First-principles data

* Y2In2SeS5 (P1): GGA-PBEsol isotropic shear modulus μ (Hill approximation) 19.07 GPa, isotropic Young's modulus in the Voigt–Reuss–Hill (VRH) scheme 52.48 GPa, maximum zone-centre phonon frequency ω$_{max}$ of the modelled cell 315.4 cm-1, ΔH$_{mix}$ relative to YInSe$_3$ (R3c) and YInS$_3$ (R3c) 2.908 meV atom⁻¹, Poisson's ratio (Hill) 0.376, isotropic aggregate V$_P$ 4.631 km/s
* Sc$_2$MgB$_6$ (P6/mmm): PET-MAD-S 1.6 (machine-learned potential) isotropic shear modulus μ (Hill approximation) 145.5 GPa, isotropic Young's modulus in the Voigt–Reuss–Hill (VRH) scheme 330.4 GPa, c$_{11}$ 389.0 GPa, c$_{12}$ 61.67 GPa, c$_{13}$ 35.44 GPa, c$_{33}$ 323.8 GPa
* Al$_3$CoTi$_2$ (P4/mmm): MACE-MPA-0 (machine-learned potential) isotropic shear modulus μ (Hill approximation) 79.55 GPa, isotropic Young's modulus in the Voigt–Reuss–Hill (VRH) scheme 202.3 GPa, c$_{11}$ 229.3 GPa, c$_{12}$ 90.85 GPa, c$_{13}$ 122.0 GPa, c$_{33}$ 199.5 GPa
* Mg2ZnCdPt2O8 (Imm2): SevenNet-l3i5 (machine-learned potential) isotropic shear modulus μ (Hill approximation) 43.23 GPa, isotropic Young's modulus in the Voigt–Reuss–Hill (VRH) scheme 116.9 GPa, maximum zone-centre phonon frequency ω$_{max}$ of the modelled cell 630.6 cm-1, ΔH$_{mix}$ relative to MgZnPtO$_4$ (Imma) and MgCdPtO$_4$ (Imma) 8.565 meV atom⁻¹, Poisson's ratio (Hill) 0.352, isotropic aggregate V$_P$ 5.080 km/s
* Zn$_5$Al$_3$P$_4$ (Cm): PET-MAD-S 1.6 (machine-learned potential) (remark: doubtful: it relaxed to a cell whose proportions differ from the given one's by over 8%) isotropic shear modulus μ (Hill approximation) 23.99 GPa, isotropic Young's modulus in the Voigt–Reuss–Hill (VRH) scheme 64.65 GPa, maximum zone-centre phonon frequency ω$_{max}$ of the modelled cell 434.9 cm-1, ΔH$_{mix}$ relative to Al$_2$P (P-3m1) and Zn$_2$P (P-3m1) -1.922 meV atom⁻¹, Poisson's ratio (Hill) 0.348, isotropic aggregate V$_P$ 4.795 km/s
* MoAs$_2$ (C2/m): PET-OMAD-S (machine-learned potential) isotropic shear modulus μ (Hill approximation) 83.84 GPa, isotropic Young's modulus in the Voigt–Reuss–Hill (VRH) scheme 210.7 GPa, Poisson's ratio (Hill) 0.256, isotropic aggregate V$_P$ 5.578 km/s, polycrystalline shear wave velocity 3.192 km/s, elastic-constant Debye temperature T$_D$ 414.5 K
* BiK$_3$Te$_4$ (I-43m): PET-OMat-S (machine-learned potential) isotropic shear modulus μ (Hill approximation) 4.52 GPa, isotropic Young's modulus in the Voigt–Reuss–Hill (VRH) scheme 11.99 GPa, c$_{11}$ 19.78 GPa, c$_{12}$ 7.38 GPa, c$_{44}$ 3.65 GPa, Poisson's ratio (Hill) 0.327
* InNaTe$_2$ (R-3m): vdW-DF2 isotropic shear modulus μ (Hill approximation) 11.69 GPa, isotropic Young's modulus in the Voigt–Reuss–Hill (VRH) scheme 29.79 GPa, c$_{11}$ 41.15 GPa, c$_{12}$ 18.34 GPa, c$_{13}$ 12.29 GPa, c$_{33}$ 32.84 GPa
* ZnFeRuY$_2$ (Imm2): PET-OMat-S (machine-learned potential) isotropic shear modulus μ (Hill approximation) 36.17 GPa, isotropic Young's modulus in the Voigt–Reuss–Hill (VRH) scheme 96.59 GPa, Poisson's ratio (Hill) 0.335, isotropic aggregate V$_P$ 4.602 km/s, polycrystalline shear wave velocity 2.292 km/s, elastic-constant Debye temperature T$_D$ 285.5 K
* SrZnOS (P63mc): PET-MAD-S 1.6 (machine-learned potential) isotropic shear modulus μ (Hill approximation) 32.89 GPa, isotropic Young's modulus in the Voigt–Reuss–Hill (VRH) scheme 85.04 GPa, c$_{11}$ 116.3 GPa, c$_{12}$ 50.34 GPa, c$_{13}$ 48.00 GPa, c$_{33}$ 94.37 GPa
* V$_2$RbCsN$_4$ (F-43m): GGA-PBEsol isotropic shear modulus μ (Hill approximation) 41.03 GPa, isotropic Young's modulus in the Voigt–Reuss–Hill (VRH) scheme 109.7 GPa, maximum zone-centre phonon frequency ω$_{max}$ of the modelled cell 1053 cm-1, Poisson's ratio (Hill) 0.337, isotropic aggregate V$_P$ 6.135 km/s, polycrystalline shear wave velocity 3.041 km/s
* Sr$_2$ZnNBi (P2$_1$/m): PET-OMAD-S+D3(BJ) (machine-learned potential) isotropic shear modulus μ (Hill approximation) 28.45 GPa, isotropic Young's modulus in the Voigt–Reuss–Hill (VRH) scheme 71.66 GPa, Poisson's ratio (Hill) 0.260, isotropic aggregate V$_P$ 3.690 km/s, polycrystalline shear wave velocity 2.103 km/s, elastic-constant Debye temperature T$_D$ 241.5 K
* ScSbSe (I4/mmm): HSE isotropic shear modulus μ (Hill approximation) 34.98 GPa, isotropic Young's modulus in the Voigt–Reuss–Hill (VRH) scheme 91.21 GPa, c$_{11}$ 136.5 GPa, c$_{12}$ 83.99 GPa, c$_{13}$ 24.82 GPa, c$_{33}$ 160.2 GPa
* LiNaKP (R3m): GGA-PBEsol isotropic shear modulus μ (Hill approximation) 11.91 GPa, isotropic Young's modulus in the Voigt–Reuss–Hill (VRH) scheme 29.28 GPa, c$_{11}$ 52.64 GPa, c$_{12}$ 11.95 GPa, c$_{13}$ 5.94 GPa, c$_{33}$ 23.36 GPa
* Al$_6$AuCa (P4/mmm): MACE-MPA-0 (machine-learned potential) isotropic shear modulus μ (Hill approximation) 31.98 GPa, isotropic Young's modulus in the Voigt–Reuss–Hill (VRH) scheme 83.29 GPa, c$_{11}$ 106.2 GPa, c$_{12}$ 37.83 GPa, c$_{13}$ 58.58 GPa, c$_{33}$ 114.6 GPa
* CdMg$_4$O$_5$ (I4/m): PET-MAD-S 1.6 (machine-learned potential) isotropic shear modulus μ (Hill approximation) 104.3 GPa, isotropic Young's modulus in the Voigt–Reuss–Hill (VRH) scheme 255.0 GPa, c$_{11}$ 275.8 GPa, c$_{12}$ 83.57 GPa, c$_{13}$ 96.83 GPa, c$_{33}$ 273.2 GPa
* SrOF (C2/m): SevenNet-0 (machine-learned potential) isotropic shear modulus μ (Hill approximation) 30.22 GPa, isotropic Young's modulus in the Voigt–Reuss–Hill (VRH) scheme 78.05 GPa, Poisson's ratio (Hill) 0.291, isotropic aggregate V$_P$ 4.942 km/s, polycrystalline shear wave velocity 2.682 km/s, elastic-constant Debye temperature T$_D$ 352.4 K
* Cd$_4$S$_2$SeTe (R3m): GGA-PBEsol isotropic shear modulus μ (Hill approximation) 15.35 GPa, isotropic Young's modulus in the Voigt–Reuss–Hill (VRH) scheme 41.93 GPa, c$_{11}$ 76.97 GPa, c$_{12}$ 41.32 GPa, c$_{13}$ 36.74 GPa, c$_{33}$ 84.17 GPa
* Tl4O4Cl2IBr (Fmm2): rVV10 isotropic shear modulus μ (Hill approximation) 13.72 GPa, isotropic Young's modulus in the Voigt–Reuss–Hill (VRH) scheme 36.00 GPa, maximum zone-centre phonon frequency ω$_{max}$ of the modelled cell 514.0 cm-1, ΔH$_{mix}$ relative to Tl$_2$O$_2$ClBr (Pmm2) and Tl$_2$O$_2$ClI (Pmm2) -2.518 meV atom⁻¹, Poisson's ratio (Hill) 0.312
* Na2Li2Cl3Br (P4/mmm): MACE-MPA-0+D3(BJ) (machine-learned potential) isotropic shear modulus μ (Hill approximation) 19.23 GPa, isotropic Young's modulus in the Voigt–Reuss–Hill (VRH) scheme 47.41 GPa, maximum zone-centre phonon frequency ω$_{max}$ of the modelled cell 239.8 cm-1, Poisson's ratio (Hill) 0.233, isotropic aggregate V$_P$ 4.652 km/s, polycrystalline shear wave velocity 2.745 km/s
* AlGa$_5$In$_2$P$_8$ (P3m1): GFN1-xTB (tight binding) isotropic shear modulus μ (Hill approximation) 34.57 GPa, isotropic Young's modulus in the Voigt–Reuss–Hill (VRH) scheme 89.19 GPa, c$_{11}$ 118.1 GPa, c$_{12}$ 48.35 GPa, c$_{13}$ 38.63 GPa, c$_{33}$ 151.2 GPa
* GaBP2 (P-4m2): DFT-LDA isotropic shear modulus μ (Hill approximation) 88.50 GPa, isotropic Young's modulus in the Voigt–Reuss–Hill (VRH) scheme 213.8 GPa, c$_{11}$ 245.8 GPa, c$_{12}$ 35.53 GPa, c$_{13}$ 74.90 GPa
* AgPdTi$_4$ (Cmmm): EAM (force field) (remark: doubtful: it relaxed to a cell whose proportions differ from the given one's by over 8%) isotropic shear modulus μ (Hill approximation) 32.95 GPa, isotropic Young's modulus in the Voigt–Reuss–Hill (VRH) scheme 89.68 GPa, Poisson's ratio (Hill) 0.361, isotropic aggregate V$_P$ 4.855 km/s, polycrystalline shear wave velocity 2.264 km/s, elastic-constant Debye temperature T$_D$ 292.5 K
* PtRh$_2$Ir (I4/mmm): MACE-MPA-0 (machine-learned potential) isotropic shear modulus μ (Hill approximation) 149.9 GPa, isotropic Young's modulus in the Voigt–Reuss–Hill (VRH) scheme 387.5 GPa, c$_{11}$ 460.9 GPa, c$_{12}$ 236.5 GPa, c$_{13}$ 236.8 GPa, c$_{33}$ 459.3 GPa